We ran DFT-r2SCAN on fluorine at the Σ9 (114)[1-10] symmetric tilt grain boundary in fcc copper (solute on the Cu site 0.6 Å away from the interface plane, boundary area of 1.08 nm² per solute atom) (remark: this method missed its lab check) and found that its solute segregation energy, referenced to a substitutional site in bulk Cu (negative values favour segregation) is -0.48 eV. We ran DFT-r2SCAN on Ta segregated to the coincidence interface between Cu(111) and C-terminated 3C-SiC(-1-1-1) (solute occupying the most compressed Cu site, one per 0.72 nm², surface cells matched 13:9, rotated by 13.9°, SiC strained -1.4% and -1.4%) (remark: not checked against measurements; an idealized interface, with no sites tried inside the SiC) and found that its solute segregation energy, referenced to a substitutional site in bulk Cu (negative values favour segregation) is -0.52 eV. We ran DFT-r2SCAN on Ni at the coincidence boundary between Cu (111) and Ti (0001) (solute coverage 1 atom per 0.66 nm², 4:3 coincidence cell, 30° rotation, Ti strained -0.6% and -0.6%) (remark: not checked against measurements; an idealized interface, with no sites tried inside the Ti) and found that its solute binding energy at the most stable site relative to a substitutional site in bulk Cu, negative if bound is -0.31 eV.